- low-cristobalite SiO₂(101) (single-silanol coverage: 4.9 nm⁻²), band of the antisymmetric N-C stretch of CH3 bonded to N (3 modes per cell) at the reacting site after the step Zn-O-H* + Hf(NMe2)4 → Zn-O-Hf(NMe2)3* + HNMe2 (earlier: ZnMe2 binds at O-H and loses Me as CH4, then H2O replaces the grafted group's Me with OH, releasing CH4), 1.6 nm² cell: GGA-PBEsol (remark: not checked against measurements; the product may have lower forms; rough, from few k-points) infrared intensity (per cell, summed over both in-plane directions) 55 km/mol